Simulation summary

formula  system  functional  C-H distance in the transition state (breaking bond) [Å]  magnitude of the transition state's imaginary frequency (rigid slab) [cm-1]  net Bader charge on the adsorbate in the transition state [e]  zero-point correction to the forward barrier [eV]
elementary step Ir(CH₂CHCH₂)(CO)₃* → Ir(CH₂CHCH)(CO)₃* + H* on H-covered Ir(211) with 5.5 preadsorbed H atoms per nm²  lateral cell area: 1.82 nm²  rev-vdW-DF2  1.51  802  -0.30  -0.12
dissociation of adsorbed CH₃CH₂OH into adsorbed CH₃CHOH and H on (CH₃)₃CN-precovered Mo(110) (2.9 (CH₃)₃CN per nm²)  lateral cell area: 1.75 nm²  rev-vdW-DF2  1.51  1128  -0.40  -0.17